| Crystal | Case | Method | Remark | Result |
|---|---|---|---|---|
| the reaction Ir(CH2CHCHCH2)(Cp)* → Ir(CH2CHCHCH2)* + (Cp)* on Ir(211) precovered with 7.7 NH per nm² | 1.82 nm² cell | rev-vdW-DF2 | this method missed its lab check on clean surfaces' barriers; any barrier to entering the layer is left out | apparent activation energy relative to the gas-phase reactant -0.79 eV |
| dissociation step *RuCl₂(CO)₃ → *RuCl₂(CO)₂ + *CO on Si/Ru(0001) with 11.8 Si atoms per nm² already on the surface | in-plane cell area 1.02 nm² | r2SCAN+rVV10//rev-vdW-DF2 | the same calculation in rev-vdW-DF2 missed its lab check on clean surfaces' barriers; the layer has a lower arrangement that the search missed; the barrier may be too high, as the path starts above the reactants' lowest state; the surface itself rearranges; the layer rearranges into a lower form than its reference | apparent activation energy relative to the gas-phase reactant -2.91 eV; ΔE_a,app (covered − clean), with gas-phase reference states 2.31 eV |
| the reaction SiH3N(CH3)2* → N(CH3)2* + SiH3* on Si-terminated MnP-type RhSi(011) (axes b < a < c) precovered with 3.8 N(CH3)2 per nm² | 1.58 nm² cell | optB88-vdW//rev-vdW-DF2 | the same calculation in rev-vdW-DF2 missed its lab check on clean surfaces' barriers; the layer rearranges into a higher form than its reference, and a lower one may exist; any barrier to entering the layer is left out; only an estimate, as no saddle converged | apparent activation energy relative to the gas-phase reactant -0.15 eV |
| the reaction Pt(CH3)2(CO)2* → Pt(CH3)2(CO)* + CO* on Si-terminated PtSi(011) (axes b < a < c) precovered with 5.7 Cl per nm² | 1.58 nm² cell | rev-vdW-DF2 | this method missed its lab check on clean surfaces' barriers | apparent activation energy relative to the gas-phase reactant 0.87 eV |
| the reaction MoO2F2* → MoOF2* + O* on Mo(110) precovered with 10.7 CO per nm² | 1.12 nm² cell | RPBE//rev-vdW-DF2 | the layer rearranges into a higher form than its reference, and a lower one may exist; any barrier to entering the layer is left out | apparent activation energy relative to the gas-phase reactant 1.49 eV |
| reaction Ni(tmeda)Cl2* → Ni(CH3N(CH2)CH2CH2N(CH3)CH3)Cl2* + H* on Ni/Si-terminated NiSi(111) precovered with 2.6 H per nm² | 1.54 nm² cell, tmeda: tetramethylethylenediamine | rev-vdW-DF2 | this method missed its lab check on clean surfaces' barriers; only an estimate, as no saddle converged | apparent activation energy relative to the gas-phase reactant 0.45 eV |
| dissociation of adsorbed Al(CH₃)₂Cl into adsorbed Al(CH₃)Cl and CH₃ on Al-terminated Al₃Ti(110) with 6.4 preadsorbed I atoms per nm² | in-plane cell area 1.4 nm² | optB88-vdW//rev-vdW-DF2 | the same calculation in rev-vdW-DF2 missed its lab check on clean surfaces' barriers; the layer has a lower arrangement that the search missed; the barrier may be too high, as the path starts above the reactants' lowest state; the surface itself rearranges; counts from the reactant's rearranged layer; the top may be too high, as its layer is in a higher form than the reactant's; DFT didn't follow the whole path | apparent activation energy relative to the gas-phase reactant 1.44 eV |
| NiCl–Cl bond-breaking step NiCl₂* → NiCl* + Cl* on Ni-terminated δ-Ni₂Si(100) (b < a < c) with 13.4 Si nm⁻² preadsorbed | in-plane cell area 1.05 nm² | RPBE//rev-vdW-DF2 | the saddle is mainly another motion than the bond's breaking | apparent activation energy relative to the gas-phase reactant -2.26 eV; ΔE_a,app (covered − clean), with gas-phase reference states 0.26 eV |
| reaction Sc(Me-amd)3* → Sc(CH3NC(CH3)NCH2)(Me-amd)2* + H* on Al/Sc-terminated Al3Sc(111) precovered with 2.0 Me-amd per nm² | 2.03 nm² cell, Me-amd: N,N'-dimethylacetamidinate | optB88-vdW//rev-vdW-DF2 | the same calculation in rev-vdW-DF2 missed its lab check on clean surfaces' barriers; the layer rearranges into a higher form than its reference, and a lower one may exist; any barrier to entering the layer is left out | apparent activation energy relative to the gas-phase reactant -0.15 eV |
| SiHCl₃(ads) → SiCl₃(ads) + H(ads) on TiSi₂(111) (C54 phase, Si termination, F precoverage 13.2 nm⁻²) | in-plane cell area 1.36 nm² | RPBE//rev-vdW-DF2 | the barrier may be too high, as the path starts above the reactants' lowest state; the surface itself rearranges; counts from the reactant's rearranged layer; the top may be too high, as its layer is in a higher form than the reactant's; the search may have missed a lower arrangement of the layer; may include a further rebuilding of the surface; the layer is metastable | apparent activation energy relative to the gas-phase reactant 3.02 eV |
| surface reaction MoF₅_ad → MoF₄_ad + F_ad on Si-terminated Mo₃Si(110) in the presence of 17.7 coadsorbed Mo per nm² | in-plane cell area 1.35 nm² | RPBE//rev-vdW-DF2 | further bonds break past the saddle | apparent activation energy relative to the gas-phase reactant -4.38 eV |
| reaction AlH3(N(CH3)3)* → AlH3* + N(CH3)3* on Al/Ir-terminated IrAl(110) precovered with 6.8 Cl per nm² | in-plane cell area 1.02 nm² | optB88-vdW//rev-vdW-DF2 | the same calculation in rev-vdW-DF2 missed its lab check on clean surfaces' barriers; any barrier to entering the layer is left out | apparent activation energy relative to the gas-phase reactant -2.33 eV |
| the reaction SiH3N(CH3)2* → N(CH3)2* + SiH3* on Si-terminated NbSi2(10-12) precovered with 3.9 CH3O per nm² | 1.53 nm² cell | r2SCAN+rVV10//rev-vdW-DF2 | the same calculation in rev-vdW-DF2 missed its lab check on clean surfaces' barriers; only an estimate, as no saddle converged; further bonds break past the saddle | apparent activation energy relative to the gas-phase reactant -1.12 eV; ΔE_a,app (covered − clean), with gas-phase reference states 0.34 eV |
| reaction Ru(acac)2(CO)2* → Ru(CH3C(O)CC(CH3)O)(acac)(CO)2* + H* on Al-terminated RuAl(100) precovered with 1.9 acac per nm² | 1.61 nm² cell, acac: acetylacetonate | RPBE//rev-vdW-DF2 | any barrier to entering the layer is left out | apparent activation energy relative to the gas-phase reactant 0.55 eV |
| bond-breaking step Rh(CH₂CHCH₂)₃* → Rh(CH₂CHCH₂)₂(CH₂CHCH)* + H* on oxygen-precovered rhodium (111), 10.2 O nm⁻² | in-plane cell area 1.57 nm² | RPBE//rev-vdW-DF2 | any barrier to entering the layer is left out | apparent activation energy relative to the gas-phase reactant 1.22 eV |
| reaction Ti(N(CH3)2)2Cl2* → Ti(N(CH3)2)2Cl* + Cl* on Al-terminated γ-TiAl(110) precovered with 7.3 CH3 per nm² | in-plane cell area 1.37 nm² | optB88-vdW//rev-vdW-DF2 | the same calculation in rev-vdW-DF2 missed its lab check on clean surfaces' barriers; the barrier may be far too high, as the path may not begin at the reactant's lowest pose; the surface itself rearranges; counts from the reactant's rearranged layer; any barrier to entering the layer is left out | apparent activation energy relative to the gas-phase reactant 0.16 eV |
| reaction Co(iPr-amd)2* → Co(iPr-amd)* + iPr-amd* on Si-terminated CoSi2(111) precovered with 4.0 I per nm² | 1.49 nm² cell, iPr-amd: N,N'-diisopropylacetamidinate | r2SCAN+rVV10//rev-vdW-DF2 | the same calculation in rev-vdW-DF2 missed its lab check on clean surfaces' barriers; a lower path may have been missed; any barrier to entering the layer is left out; may be bound too weakly, as this method favours another spin | apparent activation energy relative to the gas-phase reactant -0.14 eV |
| the reaction C2H2* → 2 CH* on Al-terminated θ-CuAl2(001) precovered with 5.5 N per nm² | 1.46 nm² cell | RPBE//rev-vdW-DF2 | the barrier may be too high, as the path starts above the reactants' lowest state; the surface itself rearranges; the layer rearranges into a higher form than its reference, and a lower one may exist; any barrier to entering the layer is left out | apparent activation energy relative to the gas-phase reactant -0.25 eV |
| SiHCl₃* → SiCl₃* + H* step on CsCl-type RuSi(110) with Ru/Si termination and 16.5 Ru atoms nm⁻² of precoverage | in-plane cell area 0.97 nm² | RPBE//rev-vdW-DF2 | the program warned about an electronic state; the saddle is mainly another motion than the bond's breaking; the top lies below the separated reactants or products | apparent activation energy relative to the gas-phase reactant 0.31 eV |
| dissociation of adsorbed SiH₃CH₃ into adsorbed CH₃ and SiH₃ on Si-terminated NiSi₂(111) with 9.5 preadsorbed Cl atoms per nm² | in-plane cell area 1.15 nm² | optB88-vdW//rev-vdW-DF2 | the same calculation in rev-vdW-DF2 missed its lab check on clean surfaces' barriers; the barrier may be too high, as the path starts above the reactants' lowest state; the surface itself rearranges; the layer rearranges into a higher form than its reference, and a lower one may exist | apparent activation energy relative to the gas-phase reactant 2.73 eV; ΔE_a,app (covered − clean), with gas-phase reference states 1.40 eV |
| loss of one N(CH₃)₂ ligand from adsorbed Al(N(CH₃)₂)3 to give adsorbed Al(N(CH₃)₂)2 and adsorbed N(CH₃)₂ on Al/Ni-terminated NiAl(110) carrying 3.7 PF₃ per nm² | in-plane cell area 1.64 nm² | RPBE//rev-vdW-DF2 | - | apparent activation energy relative to the gas-phase reactant 2.96 eV; ΔE_a,app (covered − clean), with gas-phase reference states 3.07 eV |
| surface reaction SiH₂I₂_ad → SiHI₂_ad + H_ad on Si-terminated TaSi₂(101̄2) in the presence of 9.2 coadsorbed Cl per nm² | in-plane cell area 1.53 nm² | optB88-vdW//rev-vdW-DF2 | the same calculation in rev-vdW-DF2 missed its lab check on clean surfaces' barriers; the layer has a lower arrangement that the search missed; the surface itself rearranges; counts from the reactant's rearranged layer; the top may be too high, as its layer is in a higher form than the reactant's; may include a further rebuilding of the surface; the layer is metastable | apparent activation energy relative to the gas-phase reactant 1.52 eV |